Calculated properties

Crystal & Space group & Theory & Remark & Enthalpy of formation [eV atom⁻¹] & experiment \\
\hline
MgGeF$_{6}$ & Fm$\bar{3}$m & SOGGA & - & -2.88 & - \\
ordered Ge$_{0.5}$Si$_{0.5}$MoSb & P$\bar{4}$m2 & r²SCAN+D3(BJ) & - & -0.06 & - \\
LiCuIn$_{2}$Te$_{3}$Se & Cm & DFT-HSE06 & - & -0.64 & - \\
NbMo & Imma & DFT (LDA) & - & -0.12 & - \\
LaHf$_{2}$CoIr & Cmcm & MACE-MPA-0 (machine-learned potential) & - & -0.52 & - \\
wurtz-stannite AgCd$_{2}$GaSe$_{4}$ & - & r²SCAN+D4 & - & -0.63 & - \\
ordered RbAuSe$_{0.75}$S$_{0.25}$ & Imm2 & DFT-PBEsol & - & -0.69 & - \\
WS$_{3}$ & Imma & SCAN+rVV10 & - & -0.30 & - \\
ordered Sn$_{0.4}$Ge$_{0.6}$Se$_{0.2}$Te$_{0.8}$ & R3m & optB86b-vdW & doubtful: it includes the strain energy of another functional's geometry & -0.23 & - \\
Mo6ZnSi & Pm-3 & DFT-r2SCAN & - & -0.17 & - \\
Rb3KTe2 & P-4m2 & PBEsol+D3 & - & -1.09 & - \\
Ta$_{2}$NbMoS$_{8}$ & Pmm2 & r²SCAN+D3(BJ) & - & -1.22 & - \\
CsKTeBr$_{4}$I$_{2}$ & I$\bar{4}$m2 & DFT (LDA) & doubtful: it includes the strain energy of another functional's geometry & -1.24 & - \\
SrNiMnZn & R3m & DFT-r2SCAN & - & -0.09 & - \\
InCu$_{4}$Sn & F$\bar{4}$3m & DFT-r2SCAN & - & 0.04 & - \\
Cs3Au2Br & Immm & vdW-DF3-opt2 & - & -0.87 & - \\
SrPbSe$_{2}$ & R$\bar{3}$m & WC & doubtful: it includes the strain energy of another functional's geometry & -1.29 & - \\
MgScPtCu & F$\bar{4}$3m & DFT-r2SCAN & - & -0.72 & - \\
Ti2Ru3Al & P4/mmm & RPA@PBEsol & doubtful: it includes the strain energy of another functional's geometry & -0.75 & - \\
ordered Sn$_{0.5}$Ge$_{0.5}$Se$_{0.5}$Te$_{0.5}$ & P4mm & DFT (LDA) & - & -0.24 & - \\
CsNaCdSe$_{2}$ & I$\bar{4}$m2 & BLYP & - & -1.18 & - \\
Ag₂ZnGeS₄ & Pc & DFT-HSE06 & doubtful: it includes the strain energy of another functional's geometry & -0.50 & Ag2ZnGeS4 (phase not stated): formation enthalpy -0.582 eV/atom (298.15 K, from equilibrium with GeS, GeS2 and ZnS, extrapolated from about 500 K, EMF of galvanic cells) \\
ordered MgSn$_{0.5}$Ge$_{0.5}$O$_{3}$ & R3 & DFT-r2SCAN & - & -2.31 & - \\
N$_{2}$S$_{3}$O$_{2}$ & C2/c & HSE06+D3(BJ) & - & -0.15 & - \\
Sc$_{6}$Sn$_{2}$N & Fm$\bar{3}$m & mBEEF & - & -0.86 & - \\
AgInGeTe$_{4}$ & I$\bar{4}$ & RPA@r²SCAN & doubtful: it includes the strain energy of another functional's geometry & -0.20 & - \\
Ca$_{2}$MgN$_{6}$C$_{6}$O$_{6}$ & R$\bar{3}$ & DFT-PBEsol & - & -1.25 & - \\
L12 Cu$_{3}$Al & Pm$\bar{3}$m & DFT-r2SCAN & - & -0.19 & Cu3Al (phase not stated): formation enthalpy -16.8 kcal/mol, or -0.182 eV/atom (298 K) \\
ordered Cd$_{0.4}$Mg$_{0.4}$Zn$_{0.2}$Se & R3m & mBEEF & doubtful: it includes the strain energy of another functional's geometry & -0.97 & - \\
Hf$_{3}$Sc$_{3}$Ru$_{4}$Ga$_{2}$ & I4/mmm & DFT-HSE06 & - & -0.85 & - \\
ordered V$_{2}$Te$_{0.5}$Se$_{0.5}$ & Imma & r²SCAN+D3(BJ) & - & -0.35 & - \\
Ag$_{3}$Ga & Pm$\bar{3}$m & RPA@r²SCAN & - & 0.01 & - \\